Simulation summary

With PBE with spin-orbit coupling, by independent particles and with the shift to HSE06's gap, at 1550 nm, we obtain for BiCuSCl2 (Cmcm) (gap: HSE06, wavelength: 1550, thickness: 500) a SOC-included sub-direct-gap refractive index at 1550 nm of 3.07 and a birefringence at 1550 nm (if below the direct band gap, with SOC) of 0.336.